First-principles data

According to HSE06 on r2SCAN geometries, Pb-substituted 4H-SiC (P63mc, dopant concentration 7.6×10²⁰ cm⁻³, 1.56% of C positions) (ordered neutral h-site dopants, 4 Si neighbors, undoped-host lattice (r2SCAN), site sym. 3m, w/o SOC) (remark: not checked against measurements; another form is close in energy, and other methods may prefer it) has a ratio of doped to pristine conduction band velocity where EF would lie with one electron per dopant, corrected for the array's zone folding of 0.97, a conduction-band unfolding weight at the nominal Fermi energy for one electron per impurity of 95 %, a lead admixture in the conduction band at the level reached if each dopant gave one electron of 2.9 % and a CB weight on replaced host atom (undoped, at EF for n = N_dopant) of 0.3 %.

According to TASK on r2SCAN geometries, InP (F-43m) with Ga on 6.25% of the In sites (1.2×10²¹ cm⁻³) (periodic array of neutral dopants, at the undoped r2SCAN+rVV10 lattice, no spin-orbit coupling) (remark: not checked against measurements) has a ratio of doped to pristine conduction band velocity where EF would lie with one electron per dopant, corrected for the array's zone folding of 1, a conduction-band unfolding weight at the nominal Fermi energy for one electron per impurity of 95 %, a gallium admixture in the conduction band at the level reached if each dopant gave one electron of 5.7 % and a CB weight on replaced host atom (undoped, at EF for n = N_dopant) of 3.3 %.

According to HSE06 on r2SCAN geometries, silicon-doped GaP (F-43m) with a dopant concentration of 7.7×10²⁰ atoms/cm³ (3.12% of the gallium replaced) (regularly spaced neutral dopants, constrained to the pristine r2SCAN cell, no SO coupling) (remark: not checked against measurements) has a doped-to-undoped band velocity ratio at the Fermi surface, corrected for supercell band folding of 0.96, a retained spectral weight (unfolded band, Fermi surface) of 84 %, a fraction of the band's weight on silicon at the Fermi surface of 5.1 % and a projected weight of the undoped band on the atom to be replaced, at the Fermi surface of 1.9 %.

At the HSE06 on r2SCAN geometries level, InGaZnO4 (R3m) with Pb on 25% of the Zn sites (3.1×10²¹ cm⁻³) (crystal with Ga and Zn in separate layers, periodic array of neutral dopants, at the undoped r2SCAN lattice, site symmetry m, no spin-orbit coupling) (remark: not checked against measurements; the host is distorted throughout the cell) shows a ratio of doped to pristine conduction band velocity where EF would lie with one electron per dopant, corrected for the array's zone folding of 0.85, a conduction-band unfolding weight at the nominal Fermi energy for one electron per impurity of 64 %, a lead admixture in the conduction band at the level reached if each dopant gave one electron of 8.5 % and a CB weight on replaced host atom (undoped, at EF for n = N_dopant) of 2.0 %.

At the r2SCAN level, carbon-doped InSb (F-43m) with a dopant concentration of 2.3×10²⁰ atoms/cm³ (1.56% of the indium replaced) (without spin-orbit coupling, r2SCAN+rVV10 cell size and shape kept as before doping, periodically spaced neutral dopants) (remark: not checked against measurements) shows a ratio of doped to pristine conduction band velocity where EF would lie with one electron per dopant, corrected for the array's zone folding of 0.84, a conduction-band unfolding weight at the nominal Fermi energy for one electron per impurity of 87 %, a carbon admixture in the conduction band at the level reached if each dopant gave one electron of 1.7 % and a CB weight on replaced host atom (undoped, at EF for n = N_dopant) of 0.8 %.

According to r2SCAN, Cd-substituted InAlP2 (P-4m2, 3.12% of In atoms replaced, dopant density 3.4×10²⁰ cm⁻³) (ordered alloy phase, periodic dopants in the neutral charge state, undoped r2SCAN lattice vectors, spin-orbit effects omitted) (remark: not checked against measurements; the mass is rough, as the band is strongly mixed) has a doped-to-undoped band velocity ratio at the Fermi surface, corrected for supercell band folding of 0.95.

At the r2SCAN level, anatase TiO2 (I41/amd) with F on 0.781% of the O sites (4.6×10²⁰ cm⁻³) (periodic array of neutral dopants, at the undoped r2SCAN lattice, no spin-orbit coupling) (remark: not checked against measurements) shows a doped-to-undoped band velocity ratio at the Fermi surface, corrected for supercell band folding of 0.98, a retained spectral weight (unfolded band, Fermi surface) of 99 %, a fraction of the band's weight on fluorine at the Fermi surface of 0.0 % and a projected weight of the undoped band on the atom to be replaced, at the Fermi surface of 0.0 %.

According to TASK on r2SCAN geometries, 3C-SiC:V (F-43m, [V] = 1.5×10²¹ cm⁻³, 3.12% of Si sites) (ordered neutral dopants, r2SCAN lattice parameters of the pristine host, site symmetry -42m, spin-orbit coupling neglected) (remark: not checked against measurements; another form is close in energy, and other methods may prefer it) has a ratio of doped to pristine conduction band velocity where EF would lie with one electron per dopant, corrected for the array's zone folding of 0.80, a conduction-band unfolding weight at the nominal Fermi energy for one electron per impurity of 72 %, a vanadium admixture in the conduction band at the level reached if each dopant gave one electron of 29 % and a CB weight on replaced host atom (undoped, at EF for n = N_dopant) of 2.3 %.

According to LAK on r2SCAN geometries, H_O-doped cubic SrTiO3 (Pm-3m) at 4.17% O-site occupancy (2.1×10^21 cm^-3) (regularly spaced neutral dopants, constrained to the pristine r2SCAN cell, no SO coupling) (remark: not checked against measurements) has a doped-to-undoped band velocity ratio at the Fermi surface, corrected for supercell band folding of 0.80, a retained spectral weight (unfolded band, Fermi surface) of 96 %, a fraction of the band's weight on hydrogen at the Fermi surface of 0.0 % and a projected weight of the undoped band on the atom to be replaced, at the Fermi surface of 0.1 %.

At the HSE06 on r2SCAN geometries level, Si-doped InN (P63mc, 2.78% of In sites substituted, 8.9×10²⁰ cm⁻³) (regularly spaced neutral dopants, constrained to the pristine r2SCAN cell, no SO coupling) (remark: not checked against measurements) shows a doped-to-undoped band velocity ratio at the Fermi surface, corrected for supercell band folding of 1, a retained spectral weight (unfolded band, Fermi surface) of 95 %, a fraction of the band's weight on silicon at the Fermi surface of 0.7 % and a projected weight of the undoped band on the atom to be replaced, at the Fermi surface of 1.1 %.

At the r2SCAN level, N-substituted ZnSe (F-43m, Se-site dopant fraction 6.25%, dopant concentration 1.4×10²¹ cm⁻³) (regularly spaced neutral dopants, constrained to the pristine r2SCAN cell, no SO coupling) (remark: not checked against measurements) shows a doped-to-undoped band velocity ratio at the Fermi surface, corrected for supercell band folding of 0.93, a retained spectral weight (unfolded band, Fermi surface) of 93 %, a fraction of the band's weight on nitrogen at the Fermi surface of 5.1 % and a projected weight of the undoped band on the atom to be replaced, at the Fermi surface of 4.8 %.

According to r2SCAN, iodine-doped CdTe (F-43m) with a dopant concentration of 9.0×10²⁰ atoms/cm³ (6.25% of the tellurium replaced) (without spin-orbit coupling, r2SCAN+rVV10 cell size and shape kept as before doping, periodically spaced neutral dopants) (remark: not checked against measurements) has a doped-to-undoped band velocity ratio at the Fermi surface, corrected for supercell band folding of 0.98, a retained spectral weight (unfolded band, Fermi surface) of 97 %, a fraction of the band's weight on iodine at the Fermi surface of 2.8 % and a projected weight of the undoped band on the atom to be replaced, at the Fermi surface of 2.8 %.

According to r2SCAN, nitrogen-doped ZnTe (F-43m) with a dopant concentration of 5.6×10²⁰ atoms/cm³ (3.12% of the tellurium replaced) (without spin-orbit coupling, r2SCAN+rVV10 cell size and shape kept as before doping, periodically spaced neutral dopants) (remark: not checked against measurements) has a doped-to-undoped band velocity ratio at the Fermi surface, corrected for supercell band folding of 0.95, a retained spectral weight (unfolded band, Fermi surface) of 90 %, a fraction of the band's weight on nitrogen at the Fermi surface of 1.0 % and a projected weight of the undoped band on the atom to be replaced, at the Fermi surface of 2.6 %.

According to r2SCAN on r2SCAN+rVV10 geometries, 2H-WSe2 (P63/mmc) with Br on 1% of the Se sites (3.2×10²⁰ cm⁻³) (bulk layered crystal, periodic array of neutral dopants, at the undoped r2SCAN+rVV10 lattice, no spin-orbit coupling) (remark: not checked against measurements) has a doped-to-undoped band velocity ratio at the Fermi surface, corrected for supercell band folding of 0.84, a retained spectral weight (unfolded band, Fermi surface) of 72 %, a fraction of the band's weight on bromine at the Fermi surface of 2.9 % and a projected weight of the undoped band on the atom to be replaced, at the Fermi surface of 0.3 %.

According to r2SCAN, Zr_Ga-doped α-Ga2O3 (R-3c) at 6.25% Ga-site occupancy (2.6×10^21 cm^-3) (regularly spaced neutral dopants, constrained to the pristine r2SCAN cell, no SO coupling) (remark: not checked against measurements; the mass is rough, as the band is strongly mixed) has a doped-to-undoped band velocity ratio at the Fermi surface, corrected for supercell band folding of 0.68.

According to r2SCAN, anatase-phase TiO2 (space group I41/amd) with 1.56% of the Ti atoms replaced by Sn (4.6×10²⁰ cm⁻³) (regularly spaced neutral dopants, constrained to the pristine r2SCAN cell, no SO coupling) (remark: not checked against measurements) has a ratio of doped to pristine conduction band velocity where EF would lie with one electron per dopant, corrected for the array's zone folding of 0.99, a conduction-band unfolding weight at the nominal Fermi energy for one electron per impurity of 97 %, a tin admixture in the conduction band at the level reached if each dopant gave one electron of 0.0 % and a CB weight on replaced host atom (undoped, at EF for n = N_dopant) of 1.5 %.

According to LAK on r2SCAN geometries, cadmium-doped GaP (F-43m) with a dopant concentration of 3.9×10²⁰ atoms/cm³ (1.56% of the gallium replaced) (regularly spaced neutral dopants, constrained to the pristine r2SCAN cell, no SO coupling) (remark: not checked against measurements) has a doped-to-undoped band velocity ratio at the Fermi surface, corrected for supercell band folding of 0.90, a retained spectral weight (unfolded band, Fermi surface) of 79 %, a fraction of the band's weight on cadmium at the Fermi surface of 4.2 % and a projected weight of the undoped band on the atom to be replaced, at the Fermi surface of 0.4 %.

According to r2SCAN, ZnO (P63mc) with Bi on 1.39% of the Zn sites (5.9×10²⁰ cm⁻³) (periodic array of neutral dopants, at the undoped r2SCAN lattice, no spin-orbit coupling) (remark: not checked against measurements) has a doped-to-undoped band velocity ratio at the Fermi surface, corrected for supercell band folding of 0.94, a retained spectral weight (unfolded band, Fermi surface) of 90 %, a fraction of the band's weight on bismuth at the Fermi surface of 1.8 % and a projected weight of the undoped band on the atom to be replaced, at the Fermi surface of 0.6 %.

According to r2SCAN on r2SCAN+rVV10 geometries, Cl_S-doped HfS2 (P-3m1) at 1.04% site fraction, 3.1×10²⁰ Cl/cm³ (bulk layered host at its undoped r2SCAN+rVV10 lattice constants, regularly spaced neutral dopants, without spin-orbit effects) (remark: not checked against measurements) has a doped-to-undoped band velocity ratio at the Fermi surface, corrected for supercell band folding of 0.97, a retained spectral weight (unfolded band, Fermi surface) of 79 %, a fraction of the band's weight on chlorine at the Fermi surface of 0.2 % and a projected weight of the undoped band on the atom to be replaced, at the Fermi surface of 0.2 %.

According to HSE06 on r2SCAN geometries, GaP (F-43m) with Sn on 3.12% of the Ga sites (7.7×10²⁰ cm⁻³) (periodic array of neutral dopants, at the undoped r2SCAN lattice, no spin-orbit coupling) (remark: not checked against measurements) has a doped-to-undoped band velocity ratio at the Fermi surface, corrected for supercell band folding of 0.98, a retained spectral weight (unfolded band, Fermi surface) of 91 %, a fraction of the band's weight on tin at the Fermi surface of 7.7 % and a projected weight of the undoped band on the atom to be replaced, at the Fermi surface of 1.9 %.

At the LAK on r2SCAN geometries level, Si3Ge in the P-4m2 structure with 12.5% Tl occupancy of the Ge sublattice (1.5×10²¹ cm⁻³) (ordered alloy phase, periodic dopants in the neutral charge state, undoped r2SCAN lattice vectors, spin-orbit effects omitted) (remark: not checked against measurements; the band is ill-defined at some k-points; the mass is rough, as the band is strongly mixed) shows a doped-to-undoped band velocity ratio at the Fermi surface, corrected for supercell band folding of 0.97.

According to TASK on r2SCAN geometries, cubic SrTiO3 (Pm-3m) with Hf on 12.5% of the Ti sites (2.1×10²¹ cm⁻³) (periodic array of neutral dopants, at the undoped r2SCAN lattice, no spin-orbit coupling) (remark: not checked against measurements; forms that distort the whole host were lower) has a ratio of doped to pristine conduction band velocity where EF would lie with one electron per dopant, corrected for the array's zone folding of 0.95, a conduction-band unfolding weight at the nominal Fermi energy for one electron per impurity of 95 %, a hafnium admixture in the conduction band at the level reached if each dopant gave one electron of 3.0 % and a CB weight on replaced host atom (undoped, at EF for n = N_dopant) of 12 %.

According to r2SCAN, MgZnO2 in space group Pmc2₁ doped to 1.3×10²¹ cm⁻³ with W on the Zn sublattice (6.25% of sites) (ordered alloy, periodic array of neutral dopants, at the undoped r2SCAN lattice, site symmetry 1, no spin-orbit coupling) (remark: not checked against measurements; another form is close in energy, and other methods may prefer it) has a ratio of doped to pristine conduction band velocity where EF would lie with one electron per dopant, corrected for the array's zone folding of 0.77, a conduction-band unfolding weight at the nominal Fermi energy for one electron per impurity of 70 %, a tungsten admixture in the conduction band at the level reached if each dopant gave one electron of 19 % and a CB weight on replaced host atom (undoped, at EF for n = N_dopant) of 1.9 %.

According to LAK on r2SCAN geometries, Zn2SnO4 (P4122) with substitutional Al_Zn on 3.12% of Zn sites, 7.7×10²⁰ /cm³ (ordered array of neutral impurities, 6 nearest-neighbor O, pure host's r2SCAN lattice, spin-orbit coupling neglected) (remark: not checked against measurements) has a doped-to-undoped band velocity ratio at the Fermi surface, corrected for supercell band folding of 0.99, a retained spectral weight (unfolded band, Fermi surface) of 99 %, a fraction of the band's weight on aluminum at the Fermi surface of 0.4 % and a projected weight of the undoped band on the atom to be replaced, at the Fermi surface of 0.6 %.